Calculations on Zr3TiSb4 (space group P3m1) with GGA-PBEsol yield a volume of 23.3 A^3/atom.